AgAuPdSn intermetallic in #156, (11$\bar{2}$0) surface, film 6.2 angstroms in thickness / HSE03 (remark: doubtful: it includes the strain energy of another functional's geometry) / specific surface energy: 0.68 J/m²
SrPdIn intermetallic in #62, (0 0 1) surface, film 8.5 angstroms in thickness / vdW-DF-cx / electronic density of states near the Fermi level (within about 0.2 eV): 0.620 states/eV per atom
Zr2TiVS8 in P-3m1, Cl substituting for S (site 1 of 4), 1 in 24 / PBEsol+DMFT (remark: doubtful: the cells may differ in a second way, such as a distortion that only some of them made, so their differences needn't come from the stated change) / long-time d-shell moment in the paramagnet (maximum over sites): 1.062 μB / highest instantaneous on-site magnetic moment of the d electrons: 2.038 μB
SrAlSiH in #156, (11$\bar{2}$0) surface, film 16.8 angstroms in thickness / DFT (LDA) / ionisation energy: 4.21 eV
BaSbSe$_2$F in #14, sheet, 2L / rVV10 / cleavage energy E$_{cl}$: 0.45 J/m²
CaBi2S4, sheet / HISS / ionisation energy: 7.33 eV
palladium in #225, substitutional Re atom (Re$_\text{Pd}$), 6.25% Re substitution / HISS / electronic density of states near the Fermi level (within about 0.4 eV): 0.788 states/eV per atom
BaVF6 in R-3, (11-20) surface, 3.7 Å film / DFT-r2SCAN / total magnetic moment per atom: 0.12 μ_B/atom
Al$_4$TeS$_3$ in #221 / PET-OMat-S (machine-learned potential) / Θ$_D$ (elastic): 347.3 K
aluminum indium selenide AlIn$_3$Se$_4$ in #8 / r²SCAN+D3(BJ) / bulk modulus B$_0$: 27 GPa
Lu$_2$HfIn$_5$ intermetallic in #65 / OFR2 / electronic density of states near the Fermi level (within about 0.4 eV): 0.618 states/eV per atom
TiAu intermetallic in #123, neutral interstitial H atom (H$_\text{i}$), 32-atom simulation cell / DFT-r2SCAN / maximum displacement of a host atom from its unrelaxed position: 0.156 Å
La4AlGa3O12 in P-1 / MACE-MPA-0 (machine-learned potential) / bulk modulus B$_0$: 168 GPa
B3N2P in I-4m2, (100) surface, 5.5 Å film / TASK / conduction band minimum below the vacuum level: 3.62 eV
yttrium platinum phosphide Y$_2$Pt$_8$P in #8, neutral Pt vacancy (V$_\text{Pt}$) (site 4 of 5), 33-atom simulation cell / DFT-HSE06 / electronic density of states near the Fermi level (within about 0.4 eV): 0.360 states/eV per atom
calcium tin sulfide Ca$_2$SnS$_4$ in #55 / MACE-MPA-0 (machine-learned potential) / mean atomic volume: 23.3 Å^3/atom
CaMg$_3$Cu$_3$ intermetallic in #176, (0001) surface, film 10.6 angstroms in thickness / HSE03 / calculated energy gap: 0.00 eV
cobalt silicide Co$_3$Si in #221, neutral Si vacancy (V$_\text{Si}$), supercell size: 32 atoms, chemical potential limit: Co-rich / DFT-HSE06 (remark: doubtful: it includes the strain energy of another functional's geometry) / formation energy: 0.59 eV
C-type gadolinium oxide, In substituting for Gd (In$_\text{Gd}$) (site 1 of 2), substituted fraction x = 1/16 / DFT-PBEsol / unit-cell edge length a: 10.69 Å / ⟨d⟩ from the doped site to its 6 NNs: 2.229 Å / relative change in volume per atom: -0.874 %
CaPdSn in P31m, Cu substituting for Pd (next to 6 Ca and 3 Sn), 1 in 9 / DFT-HSE06 / substitution energy E$_{sub}$: 1.45 eV
MgAg$_2$Sn intermetallic in #123, Pb substituting for Sn (Pb$_\text{Sn}$), substituted fraction x = 1/8 / HSE12s / electronic density of states near the Fermi level (within about 0.4 eV): 0.263 states/eV per atom
Mg$_2$CdY$_3$PtCu$_2$ in #38 / MS-B86bl / mean atomic volume: 21.6 Å^3/atom
Zr$_2$InAl intermetallic in #47, (1 1 0) surface, film 7.5 angstroms in thickness / SG4 / work function φ: 4.02 eV
BaPt intermetallic in #194, Al substituting for Pt (Al$_\text{Pt}$), 12.5% Al substitution / DFT-r2SCAN / unit-cell edge length a: 5.227 Å / cell length c: 5.316 Å / ⟨d⟩ from the doped site to its 2 NNs: 2.455 Å / relative change in volume per atom: 3.275 %